Calculated properties

| Crystal | Symmetry | Case | observed | Theory | Remark | Calculated band gap [eV] |
|---|---|---|---|---|---|---|
| HfTi3 | P4/mmm | - | - | r2SCAN | - | 0.00 |
| Ti4Bi2Sb5As | Amm2 | +1.2% (010) biaxial strain | - | HSEsol | - | 0.00 |
| BaCaAu2P2 | P-3m1 | lattice fixed to that of BaCaAg2P2 | - | M05 | - | 0.94 |
| WPtCu | P-6m2 | - | - | optB88-vdW | - | 0.00 |
| AgSnSeF | P4/nmm | - | - | N12 | - | 0.95 |
| Mg4STe3 | Pmm2 | - | - | DD-RSH-CAM | - | 3.23 |
| In5N4P | R3m | pressure: 20 GPa | - | WC | - | 0.00 |
| TiCoSi | P4/nmm | - | - | PBEsol+DMFT | - | 0.00 |
| TlPF6 | R-3m | - | - | HSE06 | - | 7.33 |
| VRu2Zn | P4/mmm | pressure: 4 GPa | - | r2SCAN+SOC | - | 0.00 |
| WTa2V3C3 | P3m1 | - | - | HSE06 | - | 0.00 |
| TiHfNbIr | F-43m | - | - | r2SCAN+SOC | - | 0.00 |
| ZrVS3Se | P3m1 | - | - | HSE06 | doubtful | 0.50 |
| ZrSi2 | P2_1/m | - | ZrSi2 (phase not stated): band gap 0 eV (metallic, no gap) | HSE06 | - | 0.00 |
| Ga2PN | P-4m2 | - | - | LC-ωPBE | - | 5.06 |
| TaTiSi | P-62m | - | - | r2SCAN | - | 0.00 |
| In2GaPAs2 | Cm | - | - | HSE06 | - | 0.65 |
| Al2BAs3 | P3m1 | pressure: 1.5 GPa | - | PBEsol+D3(BJ) | - | 0.48 |
| Au3NbSe2Te2 | Cmm2 | lattice fixed to that of Ag3NbSe2Te2 | - | HSE06 | - | 1.20 |
| Cd3WN4 | I-42m | - | - | r2SCAN | - | 1.29 |
| Nb2Pt | I4/mcm | - | Nb2Pt (P42/mnm): band gap 0 eV (a metal, no gap) | r2SCAN+SOC | - | 0.00 |
| AgPbP | R3m | - | - | PBEsol | - | 0.24 |
| AlGa2PAs2 | I-4m2 | +3% [100] uniaxial strain | - | HSE06 | - | 1.84 |
| black orthorhombic CsPbI3 | - | - | - | r2SCAN0 | - | 4.09 |
| Ti2GaSb3 | P-4m2 | - | - | HSE06 | - | 0.00 |
| Pt4Au | I4/m | - | - | LDA | - | 0.00 |
| Hf2CSb | P6_3/mmc | - | - | BLYP | - | 0.00 |
| BeZn2CdSe4 | P-42m | - | - | HSEsol | - | 2.33 |
| TaNb2N3 | P31m | lattice fixed to that of TaW2N3 | - | HSE06 | - | 0.00 |
| RbAsCl4 | C2 | - | - | HSE06 | - | 4.11 |
| CuNiBi2In8 | I4/mmm | - | - | PBEsol | - | 0.00 |
| YAgTe2 | P-3m1 | - | - | DD-r2SCANH | - | 1.33 |